MoCl4/(CH3)2NNH2 thermal ALD of Mo2N on Mo/N-terminated β-Mo2N(001) (doses: 10 Pa for 2 s then 100 Pa for 10 s, with 5 s purges) was studied in a mean-field microkinetic model on rev-vdW-DF2 (worse than guessing on published processes) (remark: this model missed its lab check; the model lacks some of a nitride's states, so a lack of growth may be false; no growth of Mo2N, with solid C favoured; that may be false, as this functional puts deposition too far uphill; not yet steady), where its net Mo growth per cycle (300 °C) equals 0.00 atoms/nm² and its net N growth per cycle (300 °C) equals 0.014 atoms/nm².
Mo(CO)6/Si2Cl6/H2 thermal ALD of MoSi2 on Si-terminated hexagonal MoSi2(10-11) (doses: 10 Pa for 2 s then 100 Pa for 10 s then 100 Pa for 10 s, with 5 s purges) was studied in a mean-field microkinetic model on optB88-vdW//rev-vdW-DF2 (worse than guessing on published processes) (remark: this model missed its lab check; the model has no sink for the precursor's carbon, so any that stays limits growth; no growth of MoSi2; that may be false, as this functional puts deposition too far uphill), where its net Mo growth per cycle (100 °C) equals 0.00 atoms/nm², its net Si growth per cycle (100 °C) equals 0.00 atoms/nm², its net Mo growth per cycle (200 °C) equals 0.00 atoms/nm², its net Si growth per cycle (200 °C) equals 0.0056 atoms/nm², its net Mo growth per cycle (300 °C) equals 0.00 atoms/nm² and its net Si growth per cycle (300 °C) equals 0.00 atoms/nm².
Within a mean-field microkinetic model on optB88-vdW//rev-vdW-DF2 (worse than guessing on published processes), an AB-type thermal ALD process for Mo on Mo(111) (A = Mo((CH3)3CN)2(N(CH3)2)2, B = SiH4) (doses: 10 Pa for 2 s then 100 Pa for 10 s, with 5 s purges) (remark: this model missed its lab check; the model has no sink for the precursor's carbon, so any that stays limits growth; no growth of Mo, with solid MoSi2 favoured; that may be false, as this functional puts deposition too far uphill) is found to have a net Mo growth per cycle (300 °C) of 0.00 atoms/nm² and a net Mo growth per cycle (400 °C) of 0.00 atoms/nm².